Simulation summary

Within mBEEF, Re at the vanadium position in zircon-type BiVO4 (1 out of 6) is found to have a net magnetic moment of the simulation cell (spin only) of 1.999 μB and a maximum local spin moment of 1.288 μB. Within DFT-r2SCAN, a neutral Al vacancy (site 1 of 5) in GaAl5P3As3 (Pmm2) (24-atom cell) (remark: doubtful: the moment doesn't fit the electron count, so bands are partly filled on this k-mesh) is found to have a net magnetic moment of the simulation cell (spin only) of 1.343 μB and a maximum local spin moment of 0.144 μB. Within DFT (LDA), Ru at the Ge position in rutile GeO2 (1 out of 8) is found to have a net magnetic moment of the simulation cell (spin only) of 2 μB and a maximum local spin moment of 1.326 μB. Within DFT-HSE06, Cu at the Mg position in Mg2VO4 (Fd-3m) (1 out of 8) (remark: doubtful) is found to have a net magnetic moment of the simulation cell (spin only) of 3 μB and a maximum local spin moment of 0.948 μB. Within DFT-PBEsol, Sb at the Te position (site 1 of 3) in Cd6STe5 (C222) (1 out of 20) (remark: doubtful) is found to have a net magnetic moment of the simulation cell (spin only) of 0.399 μB and a maximum local spin moment of 0.064 μB. Within DFT-r2SCAN, neutral B in an interstitial position in Ti3FePd12 (P-6m2) (supercell of 48 atoms) (remark: doubtful) is found to have a net magnetic moment of the simulation cell (spin only) of 13.24 μB. S at the O position (site 4 of 4) in haradaite (SrVSi2O7) (1 out of 28) was studied in WC, where its net magnetic moment of the simulation cell (spin only) equals 4 μB and its maximum local spin moment equals 1.009 μB. Al substituting for Fe in FeGa5 (I4/mcm) (1 in 8) was studied in DFT-r2SCAN (remark: doubtful), where its net magnetic moment of the simulation cell (spin only) equals 10.63 μB. The neutral Rh vacancy in RhNiCu2 (R-3m) (supercell of 36 atoms) was studied in DFT-PBEsol (remark: doubtful), where its net magnetic moment of the simulation cell (spin only) equals 3.746 μB. Cl substituting for O (site 2 of 3) in Sr2ScNbO6 (P21/c) (1 in 24) was studied in DFT-r2SCAN (remark: doubtful), where its net magnetic moment of the simulation cell (spin only) equals 0.145 μB and its maximum local spin moment equals 0.020 μB. The neutral In vacancy (next to 1 As and 3 P) in ordered InP0.8As0.2 (I-4) (supercell of 30 atoms) was studied in PBEsol+D3(BJ) (remark: doubtful: the moment doesn't fit the electron count, so bands are partly filled on this k-mesh), where its net magnetic moment of the simulation cell (spin only) equals 1.742 μB and its maximum local spin moment equals 0.196 μB. Within DFT-PBEsol, the neutral Sb vacancy (8-fold site) in YbMnSb2 (P4/nmm) (supercell of 32 atoms) (remark: doubtful: the moment doesn't fit the electron count, so bands are partly filled on this k-mesh) is found to have a net magnetic moment of the simulation cell (spin only) of 0.511 μB and a maximum local spin moment of 3.341 μB. Ga at the Ge position (site 2 of 2) in SiGe2N4 (P21/m) (1 out of 8) was studied in DFT-r2SCAN (remark: doubtful: the moment doesn't fit the electron count, so bands are partly filled on this k-mesh), where its net magnetic moment of the simulation cell (spin only) equals 0.877 μB and its maximum local spin moment equals 0.212 μB. Neutral antisite Sc on the Mg sublattice in MgScCrS4 (Imma) (supercell of 28 atoms) was studied in DFT-PBEsol (remark: doubtful: the moment doesn't fit the electron count, so bands are partly filled on this k-mesh), where its net magnetic moment of the simulation cell (spin only) equals 12.56 μB and its maximum local spin moment equals 2.863 μB. Na at the Se position (site 2 of 2) in ε-InSe (1 out of 16) was studied in optB86b-vdW (remark: doubtful: the moment doesn't fit the electron count, so bands are partly filled on this k-mesh), where its net magnetic moment of the simulation cell (spin only) equals 0.575 μB and its maximum local spin moment equals 0.045 μB. Within r2SCAN+D3(BJ), the neutral Sr vacancy (10-fold site) in Sr2B2S5 (P1) (supercell of 36 atoms) is found to have a net magnetic moment of the simulation cell (spin only) of 0.000 μB and a maximum local spin moment of 0.255 μB. Au at the Zn position in RbLiZnO2 (C2/m) (1 out of 6) was studied in DFT-r2SCAN, where its net magnetic moment of the simulation cell (spin only) equals 1 μB and its maximum local spin moment equals 0.332 μB. Within vdW-DF-cx, Ga at the Mg position in rocksalt MgO (x_Ga = 6.25%) (remark: doubtful: the moment doesn't fit the electron count, so bands are partly filled on this k-mesh) is found to have a net magnetic moment of the simulation cell (spin only) of 0.594 μB and a maximum local spin moment of 0.208 μB. The neutral K vacancy (site 3 of 3) in ordered K1.5Na0.5ZnSn (Pm) (supercell of 32 atoms) was studied in vdW-DF2 (remark: doubtful: the moment doesn't fit the electron count, so bands are partly filled on this k-mesh), where its net magnetic moment of the simulation cell (spin only) equals 0.564 μB and its maximum local spin moment equals 0.067 μB. Pb at the P position in a sheet of LiAlP2S6 (1 out of 8) was studied in DFT-PBEsol, where its net magnetic moment of the simulation cell (spin only) equals 1 μB and its maximum local spin moment equals 0.106 μB. Within DFT-r2SCAN, the neutral Nb vacancy in a sheet of NbSe2I2 (supercell of 30 atoms) is found to have a net magnetic moment of the simulation cell (spin only) of 1 μB and a maximum local spin moment of 0.148 μB. A neutral Li-on-Sb antisite in NaLi2Sb (Fm-3m) (32-atom cell) was studied in DFT-HSE06 (remark: doubtful), where its net magnetic moment of the simulation cell (spin only) equals 0.250 μB and its maximum local spin moment equals 0.008 μB. Sb at the Hg position in Li2HgBr4 (P-42m) (1 out of 4) was studied in r2SCAN+D3(BJ)-ATM, where its net magnetic moment of the simulation cell (spin only) equals 1 μB and its maximum local spin moment equals 0.440 μB. Within MS1, Sb at the S position in ordered MgS0.25Te0.75 (Pmn21) (1 out of 4) is found to have a net magnetic moment of the simulation cell (spin only) of 0.998 μB and a maximum local spin moment of 0.256 μB.